Computed values

Formula & Space group & System & Functional & Remark & Result \\
\hline
Nb2AlC MAX phase & P63/mmc & (10-11) top surface, current in that plane and perpendicular to [-12-10], single crystal with fully diffuse surfaces & r2SCAN + a Boltzmann size-effect model & not checked against measurements; its bulk resistivity comes from a calculation that missed its lab check & resistivity of a 5 nm wide square wire at 295 K 151 μΩ·cm; resistivity of a 10 nm wide square wire at 295 K 104 μΩ·cm; resistivity of a 20 nm wide square wire at 295 K 80.2 μΩ·cm \\
4H-SiC & P63mc & Mg on Si's site next to a vacancy of C, 4H polytype, charge -1, spin 1/2, on the hexagonal site of C and the quasi-cubic site of Si, about Cs symmetry, nucleus: C with 4 Si at 1.88 to 1.91 Å, 1.88 Å from the atom with the most spin & r2SCAN on HSE06 geometries & - & integrated spin magnetization in the atom's Voronoi volume 0.049 electrons \\
β-Si3N4 & P63/m & B on Si's site next to Hf on Si's site, charge -1, C1 but nearly Cs symmetry, local vibrational mode: the 3rd highest of 3, in a phonon gap & HSE06 at r2SCAN's lattice & its lab check passed, but had no case like this; may lie within the host's longitudinal optical band & harmonic vibrational wavenumber 776 cm-1 \\
Nb + Sb system (two neutral atoms in free space) & - & lowest state identified, atoms colliding head-on, vs. initial relative kinetic energy & scalar-relativistic MP2 & not checked against measurements & apsis of the collision at 1000 eV 0.703 angstrom; apsis of the collision at 3000 eV 0.501 angstrom \\
rhombohedral NbLiO$_{3}$ & R3c, no. 161 & Al$_\text{i}$ defect, Δμ$_{i}$ = 0 for all elements, relative to the elemental phases & rev-vdW-DF2 with HSE06 band edges & a lower state may be missing; the guest may have taken a host atom's site; not checked against measurements & defect formation energy at mid-gap -5.31 eV; thermodynamically stable charge state at E$_{F}$ = E$_{VBM}$ + E$_{g}$/2 3 e \\
WSi2 & I4/mmm & interstitial F & RPBE & not checked against measurements & relative formation energy of F (most stable site = 0) under extreme W-rich conditions, at which a native defect forms at no energy cost 3.92 eV; relative formation energy of F (most stable site = 0) under extreme Si-rich conditions, at which a native defect forms at no energy cost 4.33 eV; formation energy relative to the most stable F site, at the midpoint of the chemical potential range 2.71 eV \\
amorphous SiO2 with 4.1 Si-CH3 per nm² & - & O atom (in CH2O2; bonded to H and C) of reacted HCOOH (turned into C2H5O2 (with CH3 from the slab, on Si)), coverage 0.69 per nm² & PBEsol ΔSCF on r2SCAN+rVV10 geometries & not checked against measurements; one small patch, and a learned potential made the glass; other products may be lower & ΔBE(O 1s) vs. O bonded to H and C in HCOOH(g) -2.62 eV \\
ZrH⁺ formation from gas-phase ZrHCl (e⁻ + ZrHCl → ZrH⁺ + Cl + 2e⁻) & - & - & ωB97M-V//ωB97X-D3(BJ) & not checked against measurements & 0 K thermochemical threshold energy 11.69 eV \\